Computed values

Formula  Space group  Case  Functional  Remark  Result
trigonal Y₃PdIn₅  #157  neutral Inᵢ defect, 27-atom simulation cell  r2SCAN  -  largest displacement of a host atom 2.372 Å
trigonal Mn₂Fe₅Co  #156  (112̄0)-oriented surface, 6.1 Å slab  MEAM (force field)  -  surface energy 2.13 J m-2
rhombohedral ZrSHCl  #160  -  PET-OMat-S+D3(BJ) (machine-learned potential)  -  elastic stiffness constant C44 8.61 GPa; ν_VRH 0.272
monoclinic PdNi₂Ge₂  #6  (010)-oriented surface, 12.9 Å slab  r2SCAN  -  work function Φ 4.75 eV
BaLaPd2P2  P-3m1  (11-20) surface, 4.2 Å film  r2SCAN  -  work function Φ 3.10 eV
hexagonal Ti₄AuC₂Sb  #187  -  r2SCAN  -  a-axis length 3.147 Å; lattice parameter c 13.40 Å; density 7.718 g/cc; nearest-neighbor distance averaged over all atoms 2.322 Å; shortest interatomic contact 2.139 Å
triclinic KBr₃  #2  (001)-oriented surface, 14.0 Å slab  SevenNet-l3i5 (machine-learned potential)  -  surface energy 0.06 J m-2
Sn₃Se₄  -  sheet  PBEsol  -  work function Φ 5.07 eV
tetragonal LaPt₂Zn₂  #139  Au_{Zn} defect, substituted fraction x = 1/10  vdW-DF3-opt1  -  N(E) within ~0.4 eV of E_F 0.454 states/eV per atom
Ti₅WRu₆  -  (001) film, parent-cubic {110} orientation, with a thickness of about 13 Å  PBEsol  -  N(E) within ~0.2 eV of E_F 0.632 states/eV per atom
cubic LaYPdCu  #216  -  PET-OMat-S (machine-learned potential)  without LO-TO splitting  highest Γ-point phonon frequency 128 cm-1
orthorhombic ordered ZnSe₀.₅Te₀.₅  #25  Sb_{Se} defect (site 2 of 2), substituted fraction x = 1/6  SCAN+rVV10  doubtful: it includes the strain energy of another functional's geometry  substitutional energy 2.29 eV
tetragonal ScHfCu  #107  (110)-oriented surface, 8.9 Å slab  BLYP  -  N(E) within ~0.2 eV of E_F 0.991 states/eV per atom
trigonal Nb₄MoCN₄  #156  neutral N_{C} defect, 40-atom simulation cell  r²SCAN+D3(BJ)-ATM+SOC  -  N(E) within ~0.4 eV of E_F 0.136 states/eV per atom
cubic Li₂CaGe  #225  -  HSE06  -  theoretical largest spacing between adjacent energy levels near the Fermi level 0.349 eV; theoretical E_LUMO − E_HOMO 0.349 eV
Hf6CoPd2  Amm2  (010) surface, 6.9 Å film  HSE06  -  N(E) within ~0.2 eV of E_F 0.823 states/eV per atom